a (100)-oriented Pd2Ta surface in Immm, orthorhombic (5.7 Å thin film) was studied in r2SCAN, where its D(E) averaged from about 0.2 eV below to about 0.2 eV above EF equals 1.071 states/eV per atom.
Within rev-vdW-DF2, Br substituting for Se (site 1 of 4) in TaWS2Se2 in Pm (1 in 8) is found to have an energy of substitution of 0.5 eV.
A sheet of TiGeTe4 in Cmc21 (2 layers) was studied in r²SCAN+D3(BJ), where its electron effective mass m* equals 0.50 m₀.
Within HSE06, a (100)-oriented ordered Ta0.125Nb0.875 surface in I4/mmm, tetragonal (11.6 Å thin film) (remark: doubtful: it includes the strain energy of another functional's geometry) is found to have a surface energy γ of 2.3 J/m².
A film with its surfaces parallel to the (001) planes of RhNb (thickness of about 11 Å, with substitution of the outermost Nb by Zr) was studied in BLYP, where its work function Φ equals 3.7 eV.
AuPd2Fe in P4/mmm, tetragonal was studied in PBEsol+DMFT, where its largest long-lived d-shell local moment in the paramagnetic state equals 2.865 μ_B and its maximum equal-time d-shell moment equals 2.994 μ_B.
A neutral sodium-on-barium antisite defect in Na3Ba3PBi2 in P31m, trigonal (27-atom host supercell, chemical potentials taken from the elemental phases) was studied in SevenNet-0 (machine-learned potential), where its defect formation energy equals 1.4 eV.
A neutral vacant silver site (site 2 of 3) in Al6Ag6Ca in C2/m, monoclinic (26-atom host supercell, chemical potentials taken from the elemental phases) was studied in r²SCAN+SOC (remark: doubtful: it includes the strain energy of another functional's geometry), where its defect formation energy equals 0.9 eV.
LaMoCuAl5 in C2 was studied in MGGAC, where its D(E) averaged from about 0.4 eV below to about 0.4 eV above EF equals 0.449 states/eV per atom.
A sheet of MnAsS4 in C2/m (2 layers) was studied in HSE06, where its computed energy band gap equals 0.0 eV.
Within HSE06, Co substituting for Fe in MnFe2Si in Fm-3m (1 in 16) (remark: doubtful: it includes the strain energy of another functional's geometry) is found to have an energy of substitution of -2.2 eV.
A neutral Mg-on-Si antisite in BaMg4GeSi2 in P4/mmm (32-atom cell) was studied in r2SCAN, where its D(E) averaged from about 0.4 eV below to about 0.4 eV above EF equals 0.179 states/eV per atom.
Substitutional phosphorus on the sulfur site in Pb3SSeTe in C2/m, monoclinic (substituted fraction x = 1/6) was studied in HSE06, where its computed largest gap near EF equals 0.725 eV and its computed electronic gap between occupied and empty levels equals 0.000 eV.
Within HSE06, Zn2Au5Pt in R-3m, rhombohedral (widely separated impurity pair) is found to have a D(E) averaged from about 0.4 eV below to about 0.4 eV above EF of 0.287 states/eV per atom.
A neutral vacant strontium site (site 2 of 3) in Au3Sr7 in P63mc, hexagonal (40-atom cell, Sr-rich growth conditions) was studied in mBEEF (remark: doubtful: it includes the strain energy of another functional's geometry), where its defect formation energy equals 1.5 eV.
Within OFR2, a neutral vacant sulfur site (site 1 of 4) in Mo3TiS8 in Pmm2, orthorhombic (24 atoms per supercell) is found to have a D(E) averaged from about 0.4 eV below to about 0.4 eV above EF of 0.226 states/eV per atom.